## CSc₂SiY [P4/mmm, tetragonal]
r2SCAN meta-GGA results
mean Bader basin volume (Y): 15.4 Å³
mean Bader basin volume (Sc): 12.1 Å³
mean Bader basin volume (Si): 37.6 Å³
mean Bader basin volume (C): 17.5 Å³

## Zr3Ni2AuZn3 [P-62m]
r2SCAN meta-GGA results
interband ε2 (3 eV): 15
interband ε2 (5 eV): 7.7

## Sc8P3OS4 [R-3m]
r2SCAN meta-GGA results
electrons per atom (filled shells, Sc 3d): 1.8
band centre from the Fermi level (filled shells, Sc 3d): -3.41 eV
electrons per atom (filled shells, P 3p): 4.0
band centre from the Fermi level (filled shells, P 3p): -3.75 eV
electrons per atom (filled shells, O 2p): 5.0
band centre from the Fermi level (filled shells, O 2p): -5.74 eV

## double perovskite Ba₂MnO₆Re
r²SCAN+U results
reflectance (450 nm): 19 %
reflectance (550 nm): 15 %
reflectance (633 nm): 13 %
reflectance (650 nm): 13 %

## Y6Ni2Rh [Immm]
r2SCAN meta-GGA results
colour CIELAB (L*): 79
colour CIELAB (a*): -1
colour CIELAB (b*): 4
colour CIELAB (C*): 4

## ClF₆K₂Sb [P1, triclinic]
r²SCAN with spin–orbit coupling results
valence spin splitting: 0.00 meV
conduction spin splitting: 0.00 meV

## GePRh₂ [Pmc2₁, orthorhombic]
r2SCAN meta-GGA results
unscreened plasma energy of free electrons: 3.65 eV
least unscreened plasma energy over polarisations: 2.78 eV
lowest plasmon: 20.38 eV
sunlight absorbed by an opaque piece: 52 %
daylight through a 10 nm film: 22 %
width of hyperbolic range: 0.13 eV

## F₂HgINa [P2₁/m, monoclinic]
r²SCAN+rVV10 results
distance to the next valence band: 0.08 eV

## Bi₂F₈Ra [C2/m, monoclinic]
r2SCAN meta-GGA results
mean Bader basin volume (Ra): 26.7 Å³
mean Bader basin volume (Bi): 16.0 Å³
mean Bader basin volume (F): 14.2 Å³

## N₅NbTi₄ [C2/m, monoclinic]
r2SCAN meta-GGA results
formation energy: -1.78 eV/atom

## FrLiMnSe₂ [I4̄m2, tetragonal]
r²SCAN+rVV10 results
mean Bader basin volume (Fr): 40.3 Å³
mean Bader basin volume (Li): 3.5 Å³
mean Bader basin volume (Mn): 15.1 Å³
mean Bader basin volume (Se): 38.1 Å³

## AgCaTe₃Y [Pnma, orthorhombic]
r²SCAN+rVV10 results
energy above hull: 1 meV/atom
cohesive energy: 4.24 eV/atom
density: 5.80 g/cm³
formation energy with spin-orbit coupling: -1.355 eV/atom